DFT results

crystal & system & method & remark & result \\
\hline
half-monolayer Cl adsorbed in the fourfold hollows of Cu(100) (c(2×2) overlayer) & MoO2Cl2 adsorbed, A = 1.01 nm² per cell & r2SCAN+rVV10 & not checked against measurements & molecular ΔE_ads (negative for binding) -0.43 eV \\
amorphous MoO3, OH coverage 4.1 nm⁻² (native MoOx model) & reaction RuCp2 → C10H9Ru* + H* (by C-H scission, and then H2O leaves to the gas, taking the surface's OH with it; RuCp2 = bis(cyclopentadienyl)ruthenium), A = 1.46 nm² per cell & optB88-vdW//r2SCAN+rVV10 & not checked against measurements; a structure isn't fully relaxed; one patch of a glass that a learned potential made & reaction energy between isolated reactants and isolated products 0.58 eV \\
bare TiN(100) slab & reaction Mo(CO)6 → Mo(CO)5* + CO* at a full inhibitor layer of butanethiol (bound by BuSH → C4H9S* + ½ H2; 5.6 per nm²), less one molecule per cell,, A = 1.78 nm² per cell & rev-vdW-DF2//r2SCAN+rVV10 & not checked against measurements; other bonds change too; the reference layer relaxed to a lower form & reaction energy before product desorption, relative to the separated reactants 1.38 eV \\
a-SiO2 (4.1 OH/nm²) & reaction O-H* + AlH3(NMe3) → O-AlH2(NMe3)* + H2 (AlH3(NMe3) = trihydrido(trimethylamine)aluminium), A = 1.45 nm², P = 10 Pa & transition-state theory on ωB97M-V//r2SCAN+rVV10 & r2SCAN+rVV10 missed its lab check on sticking probabilities; one patch of a glass that a learned potential made; the slab has a lower form & Arrhenius activation energy E_a with the adsorbed state as initial state, T = 250 °C 0.47 eV; decadic logarithm of the rate coefficient in s⁻¹ for reaction out of the adsorbed state at 250 °C 7.2; lg(k_rev/s⁻¹), T = 250 °C -6.5; log10 of the reactive sticking coefficient at 250 °C -0.2 \\
amorphous Si3N4 with 4.3 NH2 and 4.3 NH per nm² & reaction [C4H10O3Si]H* + MoCl5 → [C4H10O3Si]MoCl4* + HCl at a full inhibitor layer of butyltrihydroxysilane (bound by Si(nBu)(OH)3 + NH2* → SiC4H11O3* + NH3; 3.4 per nm²), 1.16 nm² cell & rev-vdW-DF2//r2SCAN+rVV10 & not checked against measurements; its edge-sharing tetrahedra may be unusually reactive; one patch of a glass that a learned potential made; the slab has a lower form & reaction energy before product desorption, relative to the separated reactants 0.16 eV; reaction energy between isolated reactants and isolated products 0.20 eV \\
H-capped germanium (100)-(2×1) surface, one H on each atom of the dimers & reaction Ru(EtCp)2 → Ru(EtCp)* + EtCp* (with further changes of bonds; Ru(EtCp)2 = bis(ethylcyclopentadienyl)ruthenium), A = 1.28 nm², P = 10 Pa & transition-state theory on r2SCAN+rVV10 & this method missed its lab check on sticking probabilities; a lower path may exist; other bonds change too; with estimated vibrations & log10 of net reaction events per site per second at 150 °C, disregarding competing reactions -30.5; log10 of net reaction events per site per second at 250 °C, disregarding competing reactions -24.6; log10 of net reaction events per site per second at 350 °C, disregarding competing reactions -20.6; log10 of net reaction events per site per second at 450 °C, disregarding competing reactions -17.7 \\
bare NiAl(110) & reaction Hf(NEtMe)4 → Hf(NEtMe)3* + NEtMe* (Hf(NEtMe)4 = tetrakis(ethylmethylamido)hafnium), 0.92 nm² cell & r2SCAN+rVV10 & crowded by its periodic images & q_B(reacting Hf, TS) from Bader charge analysis 2.24 e; q_B(reacting N, TS) from Bader charge analysis -1.39 e \\
wurtzite CoO(0001) with 5.7 bridging OH per nm² (a model of native cobalt oxide) & inhibitor layer of trimethoxy(propyl)silane (bound by Si(nPr)(OMe)3 + H* → SiC5H13O2* + CH4O), A = 1.40 nm² per cell & r2SCAN+rVV10 & this method missed its lab check on layers' densities and losses & full-layer coverage, until sites run out or further molecules gain over 1.0 eV less than the first 2.8 molecules per nm² \\
disordered RuO2 layer on Ru(0001), with 3.8 OH per nm² (a model of ruthenium's native oxide) & reaction Ru(EtCp)2 → C14H17Ru* + H* (by C-H scission; Ru(EtCp)2 = bis(ethylcyclopentadienyl)ruthenium) at a full inhibitor layer of acetic acid (bound by AcOH + OH* → C2H3O2* + H2O; 3.8 per nm²), 1.57 nm² cell & r2SCAN+rVV10 & an unconfirmed saddle; one patch of a glass that a learned potential made & q_B(reacting Ru, TS) from Bader charge analysis 1.02 e; q_B(reacting O, TS) from Bader charge analysis -1.04 e; q_B(reacting C, TS) from Bader charge analysis -0.24 e; q_B(reacting H, TS) from Bader charge analysis 0.57 e \\
a-Al2O3 (7.2 OH/nm²) & MoO2Cl2 adsorbed on a full inhibitor layer of pinacolborane (bound by HBpin + H* → BC6H12O2* + H2; 2.7 per nm²), A = 1.11 nm² per cell & r2SCAN+rVV10 & not checked against measurements; one patch of a glass that a learned potential made; the slab has a lower form & molecular ΔE_ads (negative for binding) -0.61 eV \\
hydroxylated m-HfO2(-111) (2.3 terminal OH/nm², 2.3 bridging OH/nm²) & reaction O-H* + Hf(NMe2)4 → O-Hf(NMe2)3* + HNMe2 (Hf(NMe2)4 = tetrakis(dimethylamido)hafnium) at a full inhibitor layer of aniline (bound by aniline + OH* → C6H6N* + H2O; 4.6 per nm²), less one molecule per cell,, A = 1.31 nm² per cell & rev-vdW-DF2//r2SCAN+rVV10 & not checked against measurements; a higher saddle may lie on the way; from a constrained structure, not a true saddle & transition-state energy relative to the separated reactants 3.06 eV; energy barrier with respect to the adsorbed state 3.67 eV; change in transition-state energy due to the inhibitor (inhibited − uninhibited, most favorable site on each) 5.17 eV \\
clean Ru(0001) & reaction Ru(tmm)(CO)3 → C7H5O3Ru* + H* (by C-H scission; Ru(tmm)(CO)3 = tricarbonyl(trimethylenemethane)ruthenium) at a full inhibitor layer of CF3C2H4SH (bound by CF3C2H4SH → C3H4SF3* + ½ H2; 5.7 per nm²), A = 1.57 nm², P = 10 Pa & transition-state theory on optB88-vdW//r2SCAN+rVV10 & not checked against measurements; a surface atom is drawn up, over an unknown barrier; from a constrained structure, not a true saddle; with estimated vibrations & decadic logarithm of the rate coefficient in s⁻¹ for reaction out of the adsorbed state at 250 °C -57.3 \\